DFT results

1. 2×1-reconstructed (100) face of silicon with one hydrogen atom chemisorbed on every dimer atom, band of the bend of SiH bonded to three Si (10 modes per cell) at the reacting site before the step Si-H* + Ir(acac)3 → Si-Ir(acac)2* + Hacac, 1.2 nm² cell: PBEsol (remark: not checked against measurements; rough, from few k-points) infrared intensity (per cell, summed over both in-plane directions) 2900 km/mol
2. 3C-SiC (F-43m), B on Si's site next to a vacancy of Si, in its lowest form at each charge: DD-r²SCAN (remark: the spin is unsure; the pair may not be bound; not checked against measurements) transition level above valence band (-1/-2) 2.02 eV, pressure coefficient of the transition level's height above the valence band (-1/-2) -4 meV/GPa, pressure coefficient of the transition level's depth below the conduction band (-1/-2) 2 meV/GPa
3. monoclinic zirconium(IV) oxide, (La$_{Zr}$ + N$_{O}$) complex, charge +3, spin 1/2, on the O site with 3 Zr at a mean 2.09 Å, about C1 symmetry, nucleus: Zr with 7 O at 2.04 to 2.44 Å, 3.41 Å from the atom with the most spin: r²SCAN on HSE06 geometries quadrupole coupling eQVzz/h of ⁹¹Zr -42.2 MHz, net spin on the atom (in its Voronoi cell) 0.009 electrons
4. Ge on Ga's site with added H near the interface of Al2O3 on cation-terminated In0.5Ga0.5As(001), 3.6 Å into the In0.5Ga0.5As from interface 1, the upper cation-terminated (001) face of In0.5Ga0.5As against Al2O3: HSE06 (remark: one site in one model; the passivant doesn't stay bonded at the defect; includes a wider rearrangement of the stack; not checked against measurements) binding energy (positive if bound) relative to interstitial H 7.3 Å into the In0.5Ga0.5As (Fermi level at the VBM of In0.5Ga0.5As) 0.28 eV, binding energy (positive if bound) relative to interstitial H 7.3 Å into the In0.5Ga0.5As (Fermi level at mid-gap of In0.5Ga0.5As) 0.28 eV, binding energy (positive if bound) relative to interstitial H 7.3 Å into the In0.5Ga0.5As (Fermi level at the CBM of In0.5Ga0.5As) 0.28 eV
5. gallium mononitride (GaN), (S$_{N}$ + Sc$_{Ga}$) complex, charge +1, C3v symmetry, local vibrational mode: the 2nd highest of 2, mainly a stretch of Sc-S, in a phonon gap: r2SCAN share of the mode's kinetic energy (on the defect's S) 0.69, share of the mode's kinetic energy (on a Sc 2.47 Å from the defect's S) 0.17, share of the mode's kinetic energy (on a Ga 2.25 Å from the defect's S, the highest in share of 3 such) 0.04, share of the mode's kinetic energy (on a Ga 2.25 Å from the defect's S, the 2nd highest in share of 3 such) 0.03, share of the mode's kinetic energy (on a Ga 2.25 Å from the defect's S, the 3rd highest in share of 3 such) 0.02, angle of the motion from the c axis (for the defect's S) 4 degrees
6. amorphous In-Ga-Zn oxide (In:Ga:Zn = 2:1:3), In atom (neighbours O at 2.09, 2.14, 2.18, 2.23 and 2.24 Å; nearest metal Zn at 2.96 Å; 5.12 Å from the defect) at an O vacancy with one H 3.5 Å away (charge 0; as H on metal; the missing O was bonded to 1 Ga and 3 Zn; the metals nearest to the vacant site are Zn at 1.6 Å, Zn at 2.0 Å, Zn at 2.0 Å, Zn at 2.2 Å and Zn at 3.2 Å): HSE06 on r²SCAN geometries (remark: not checked against measurements; a learned potential made the glass; this method's Ga and In couplings were 30 to 70% too small in two measured radicals; the isotropic part lacks core polarization; this form is never the stable one in HSE06) isotropic ¹¹⁵In hyperfine coupling 92.0 MHz, principal ¹¹⁵In hyperfine value (smallest in size) 90.0 MHz, principal ¹¹⁵In hyperfine value (middle in size) 90.0 MHz, principal ¹¹⁵In hyperfine value (largest in size) 95.0 MHz
7. gallium zinc oxide (amorphous, 1 Ga per 1 Zn), O atom (neighbours Ga at 1.83 Å (which has 4 O), Ga at 1.90 Å (4 O), Ga at 1.93 Å (5 O)), defect-free, quenched sample 7: HSE06 ΔSCF on r²SCAN geometries (remark: not checked against measurements; a learned potential made the glass) core-level O 1s binding-energy shift (relative to its element's mean in the defect-free film) 0.51 eV
8. V_O close to the interface of SiO$_2$ with unstrained Si$_{0.25}$Ge$_{0.75}$(001), 0.3 Å into the amorphous SiO2 from interface 1, at a site bonded to 2 Si: r2SCAN (remark: one site in one model; shallow levels aren't counted) stable charge across the gap of Si0.25Ge0.75 0.00 e
9. •N≡Ga3 dangling bond with the N replaced by S, near the interface of Si$_3$N$_4$ on polar-face GaN, 1.1 Å into the GaN from interface 2, the N face, (000-1), of GaN against Si3N4: HSE06 (remark: one site in one model; shallow levels aren't counted) stable charge across the gap of GaN 0.00 e
10. reaction Ti(NH3)CpCl* → TiCpCl* + NH3* on N/Ti-terminated TiN(100): RPBE//rev-vdW-DF2 activation barrier from the adsorbed reactant 0.05 eV
11. cobalt disilicide (CoSi$_2$) (#225), Ca diffusion by exchange with a vacancy, on Si's site, paired with a vacancy of Si: r2SCAN (remark: not checked against measurements; an upper bound; activation energies built on it missed their lab check) migration barrier (in all three dimensions) 3.57 eV
12. reaction Si3H8* → SiH3SiH2* + SiH3* on Si-terminated MnP-type RhSi(011) (axes b < a < c) precovered with 4.4 PF3 per nm², 1.58 nm² cell: r²SCAN+rVV10//rev-vdW-DF2 (remark: the same calculation in rev-vdW-DF2 missed its lab check on clean surfaces' barriers; it may split as it lands; only an estimate, as no saddle converged) activation barrier from the adsorbed reactant 0.67 eV
13. Ru(C5H5)2 adsorbed on the clean Ti(0001) surface, coverage 0.84 per nm², intact: vdW-DF2 (remark: the same calculation in r2SCAN+rVV10 missed its lab check; partly dissociated, with a bond stretched by over 18%) adsorption energy (negative if bound) -4.60 eV
14. wurtzite AlN (P63mc), Sb on N's site, charge +1, spin 1/2, about C3v symmetry, nucleus: Al with 4 N at 1.88 to 1.90 Å, 3.56 Å from the atom with the most spin, mean of 6 alike: r²SCAN on HSE06 geometries quadrupole coupling eQVzz/h of ²⁷Al 2.09 MHz, net spin on the atom (in its Voronoi cell) 0.000 electrons
15. β-gallium sesquioxide (#12), point defect Os$_{Ga}$, on the Ga site with 6 O neighbours at a mean 2.00 Å, net spin 3 μB at charge +2 and 2 μB at charge +1: r2SCAN (remark: the host also self-traps holes; such energies were too low in their lab check) vertical emission energy if radiative (hole capture at charge +1) 0.42 eV, vertical photoionization energy (hole release from charge +2) 2.03 eV
16. α-aluminum(III) oxide (#167), point defect Ni$_{i}$, charge -1, spin 1/2, about C1 symmetry, nucleus: O with 4 Al at 1.81 to 2.01 Å and 1 Ni at 2.22 Å, 2.22 Å from the atom with the most spin: HSE06 (remark: this charge is never the stable one) principal ¹⁷O hyperfine value (smallest in size) -195 MHz, principal ¹⁷O hyperfine value (middle in size) -196 MHz, principal ¹⁷O hyperfine value (largest in size) -228 MHz, core-polarization part of the isotropic ¹⁷O hyperfine coupling 5.62 MHz